crystal & symmetry & system & method & remark & Ti-rich equilibrium activation enthalpy of diffusion via V_Ti, with its most stable site as the zero of energy [eV] & equilibrium E$_{a}$ for Ti-vacancy-assisted diffusion from the ground-state site, B-rich [eV] \\
\hline
TiB$_{2}$ & P6/mmm, #191 & Cd in solid solution, rich limits set by the pure elements or spontaneous vacancies, ignoring other compounds & optB86b-vdW on r2SCAN geometries & the same calculation in r2SCAN missed its lab check; may not be converged with the cell's size; this route is in doubt & 10.81 & 7.26 \\